## Rb4NiO3 in No. 9
r2SCAN meta-GGA results
mass density: 4.08 g/cm3
E_hull (compound itself excluded from the hull): 45 meV atom⁻¹
crystal binding energy relative to isolated atoms: 3.18 eV atom⁻¹

## CuAu-ordered CuInS2 in P-4m2
r2SCAN+rVV10 results
mass density: 4.81 g/cm3
E_hull (compound itself excluded from the hull): -32 meV atom⁻¹
crystal binding energy relative to isolated atoms: 3.87 eV atom⁻¹
measured: CuInS2 (chalcopyrite, I-42d): density 4.75 g/cm³

## Li8GdCu in No. 99
r2SCAN meta-GGA results
mass density: 2.21 g/cm3
E_hull (compound itself excluded from the hull): 32 meV atom⁻¹
crystal binding energy relative to isolated atoms: 2.06 eV atom⁻¹
density of states at the Fermi level: 0.50 per eV per atom

## Rb3NaBe2F8 in No. 164
r2SCAN meta-GGA results
mass density: 3.53 g/cm3
E_hull (compound itself excluded from the hull): -4 meV atom⁻¹
crystal binding energy relative to isolated atoms: 4.58 eV atom⁻¹

## EuPtAs in No. 109
r2SCAN meta-GGA results
mass density: 10.52 g/cm3
E_hull (compound itself excluded from the hull): -102 meV atom⁻¹
crystal binding energy relative to isolated atoms: 4.82 eV atom⁻¹
density of states at the Fermi level: 0.78 per eV per atom

## GdAlO3 in R-3c
r2SCAN meta-GGA results
mass density: 7.50 g/cm3
E_hull (compound itself excluded from the hull): 10 meV atom⁻¹
crystal binding energy relative to isolated atoms: 6.80 eV atom⁻¹
measured: GdAlO3 (perovskite, Pnma): density 7.44 g/cm³ (from unit-cell volume)

## NbV3O6 in No. 146
r2SCAN+U results
mass density: 5.29 g/cm3

## Ti2CO2 in No. 166
r2SCAN+rVV10 results
mass density: 4.22 g/cm3
E_hull (compound itself excluded from the hull): 160 meV atom⁻¹
crystal binding energy relative to isolated atoms: 6.93 eV atom⁻¹

## Ti3B2O in Cmmm
DFT (PBE) results
mass density: 4.84 g/cm3
E_hull (compound itself excluded from the hull): 6 meV atom⁻¹
crystal binding energy relative to isolated atoms: 6.67 eV atom⁻¹
density of states at the Fermi level: 0.43 per eV per atom

## VMnB2 in No. 11
r2SCAN meta-GGA results
mass density: 6.03 g/cm3
E_hull (compound itself excluded from the hull): 75 meV atom⁻¹
crystal binding energy relative to isolated atoms: 5.69 eV atom⁻¹
density of states at the Fermi level: 0.43 per eV per atom

## RbMn4AsTe3 in Amm2
r2SCAN+rVV10 results
mass density: 4.50 g/cm3
E_hull (compound itself excluded from the hull): 34 meV atom⁻¹
crystal binding energy relative to isolated atoms: 3.47 eV atom⁻¹

## Li9Sn2Si in No. 156
r2SCAN meta-GGA results
mass density: 2.73 g/cm3
E_hull (compound itself excluded from the hull): 28 meV atom⁻¹
crystal binding energy relative to isolated atoms: 2.47 eV atom⁻¹
density of states at the Fermi level: 0.15 per eV per atom